(100)-oriented perovskite CoO3Yb surface, thickness t = 10.8 Å by r2SCAN (remark: 4f levels left out) → ionization potential (IP) 5.43 eV
Li4SrBi2 [R-3m], (10-10) surface, 6.9 Å film by TASK (remark: doubtful) → work function Φ 2.69 eV